the gas-phase reaction CH3CH2CH2CH3 → CH3CH2CH2 + CH3 was studied in CCSD(T)//PBE0-D3(BJ) (remark: not checked against measurements), where its ΔH_r(T = 298 K) equals 370.6 kJ mol⁻¹.
gaseous Cu(OH)(dmap) (name: (1-dimethylamino-2-propoxo)(hydroxo)copper) was studied in ωB97X-D3(BJ), where its shortest Cu–O bond length (central atom to ligand) equals 1.800 Å, its longest Cu–O distance from the central atom to a ligand equals 1.819 Å, its interatomic distance d(Cu-N) equals 2.028 Å, its smallest angle subtended at copper by its nitrogen and oxygen neighbours equals 89 degrees, its maximum N–Cu–O valence angle equals 107 degrees and its O–Cu–O angle equals 163 degrees.
the gas-phase reaction Al(CH2tBu)Cl2 → AlCl2 + CH2tBu was studied in CCSD(T)//PBE0-D3(BJ) (remark: not checked against measurements), where its bond dissociation energy at 298 K (as an enthalpy) equals 335.7 kJ mol⁻¹.
An ordered monolayer of the amine C6H7N (R-NH2 → RNH2*, R = phenyl) on bare TiN(100) (3.74 molecules per nm², 1 per cell) was studied in rev-vdW-DF2 (remark: this kind of calculation missed its lab check; such tilts were far too large), where its tail-group tilt (from surface normal) equals 44 degrees.
Within r2SCAN+rVV10, one Xe atom in amorphous SiOCN with 11% H (modelled as Si40O40N18C10H14) (at one cell's bottleneck, in a ring of 9 Si, 2 C, 4 N and 3 O atoms, centred 1.67 Å from the nearest atom of the undisturbed glass, closest contact Xe to H 2.48 Å) (remark: the glass is a bond-switching model) is found to have a length of the activated jump of 8.6 Å, a maximum net displacement of a glass atom in the jump over the barrier of 0.5 Å, a single-jump E_a from the less stable side (coarser settings) of 2.12 eV and a single-jump E_a from the more stable side (coarser settings) of 3.02 eV.
As on C's site next to a vacancy of C in C (Fd-3m) (in the lowest form on its migration path) was studied in DFT (r2SCAN) (remark: depends on the cell's size; a rival form or path lies close; this method missed its lab check), where its lowest principal value of the elastic dipole tensor for q = -1, E_F = E_VBM (positive = expansive) equals -19.8 eV, its intermediate principal value of the elastic dipole tensor (positive = expansive) for charge state -1, Fermi level at the VBM equals 31.5 eV and its elastic dipole tensor, max. principal value (q = -1, E_F at VBM, > 0 for expansion) equals 31.5 eV.
wurtzite-type GaN with scandium substituted on 16.7% of the cation sites ((0001)-oriented film at -1% epitaxial strain, biaxial, one Ga40Sc8N48 special quasirandom structure, uniform switching through the hexagonal layered (h-BN-type) phase) was studied in r2SCAN+rVV10 (remark: this method missed its lab check; real films switch at far lower fields), where its homogeneous-switching coercive field from the path's steepest slope, forward equals 39.8 MV/cm and its E_c (intrinsic, max. path slope, backward) equals 40.2 MV/cm.
Within RPBE on rescaled rev-vdW-DF2 geometries, W substituting for one Ni atom at a depth of 1.7 Å in Ni/Si-terminated NiSi(111) (shortest axis b, longest axis c) (remark: the same calculation in rev-vdW-DF2 missed its lab check on pure metals) is found to have a reaction energy for substituting W for Ni, consuming solid W and forming ferromagnetic solid Ni of 1.70 eV and a segregation energy relative to the equivalent site 4.0 Å below the surface (negative if this site is favored) of -0.08 eV.
the reaction SnF4(PH3)(g) + e⁻ → SnF3(PH3)⁺(g) + F⁻(g) + e⁻ was studied in B2GP-PLYP-D3(BJ)//ωB97X-D3(BJ) (remark: not checked against measurements), where its thermodynamic threshold energy at 0 K equals 8.94 eV.
Within HSE06 on r2SCAN geometries, an O atom (neighbours Ga at 1.86 Å (which has 4 O), Zn at 1.95 Å (3 O), In at 2.10 Å (5 O); 2.91 Å from the defect) at an O vacancy (charge +1; the missing O was bonded to 2 Ga and 1 Zn; nearest metals Ga at 1.9 Å, Zn at 1.9 Å, Ga at 1.9 Å, Ga at 3.1 Å and Ga at 3.3 Å) in a-In–Ga–Zn–O with cation ratio In:Ga:Zn = 1:2:1 (remark: not checked against measurements; a learned potential made the glass; the structure isn't a minimum in HSE06; this form is never the stable one in HSE06) is found to have a ¹⁷O isotropic hyperfine coupling constant of -20.3 MHz, a principal ¹⁷O HFCC (smallest in magnitude) of -14.4 MHz, an intermediate-magnitude principal value of the ¹⁷O hyperfine tensor of -14.5 MHz and a largest-magnitude ¹⁷O A-tensor principal component of -32.0 MHz.
Within B2GP-PLYP-D3(BJ)//ωB97X-D3(BJ), the gas-phase dissociation Rh(C5Me5) → Rh + C5Me5 (remark: not checked against measurements; a ground state's spin is unsure; an atom's spin-orbit lowering may be too small) is found to have a bond dissociation energy at 0 K of 3.11 eV.
the isolated neutral H–K diatomic system (lowest-lying state found, measured from the free-atom dissociation limit) was studied in scalar-relativistic MP2 (remark: not checked against measurements; less sure, as one determinant describes the pair poorly), where its interaction energy at a separation of 0.25 Å equals 335.7 eV.
Within DFT (r2SCAN), wurtzite-type GaN with yttrium substituted on 8.33% of the cation sites ((0001) epitaxial film, -2% biaxial strain, alloy modeled by one Ga44Y4N48 SQS, polarization reversal of 48 formula units along the lowest path found without constraints) (remark: not checked against measurements) is found to have a ferroelectric switching barrier of 100.4 meV per formula unit.
Within r2SCAN+rVV10, HNMe2 adsorbed on hydroxylated bixbyite Y2O3(111), with 3.1 bridging OH per nm² (non-dissociative adsorption, θ = 0.52 nm⁻²) is found to have a deformation energy of the substrate of 0.20 eV, a molecular deformation energy on adsorption of 0.03 eV, an interaction energy of the strained adsorbate and surface in the distortion/interaction analysis of -1.31 eV and a non-local dispersion part of the adsorption energy of -0.28 eV.
An N atom (bonded to 3 C, and to Si of the surface) of intact adsorbed NMe3 on adsorbate-free (111) surface of CoSi2 with Si/Co/Si as its top three atomic layers (0.91 nm⁻² coverage) was studied in PBEsol ΔSCF on r2SCAN+rVV10 geometries (remark: not checked against measurements), where its core-level N 1s binding-energy shift (relative to N bonded to 3 C in gaseous NMe3, after adding the adsorbate-free surface's work function) equals 1.03 eV.
Within harmonic transition-state theory on rev-vdW-DF2, Al(CH3CH(CH3)O)Cl* → Al(CH3CH(CH3)O)* + Cl* on Al-terminated Al3Ti(110) (remark: this method missed its lab check on barriers) is found to have a log10(k_f/s⁻¹) at 200 °C of 3.4, a log10(k_f/s⁻¹) at 300 °C of 5.0, a log10(k_f/s⁻¹) at 400 °C of 6.2 and a log10(k_rev/s⁻¹) at 300 °C, per site at unit coverages of 11.9.